DFT results

With HSE06, we obtain for a neutral Hf-on-Sc antisite in ScHfN (P3m1) (27-atom cell, from the pure elements) (remark: doubtful: it includes the strain energy of another functional's geometry) a defect formation enthalpy ΔHf of 0.08 eV.

Calculations on rhombohedral BaTiO₃ with HSE06 yield a computed maximum gap around the Fermi energy of 3.962 eV and a computed E_LUMO − E_HOMO of 3.962 eV. Measurements on BaTiO3 (P4mm) find a band gap of 3.4 eV.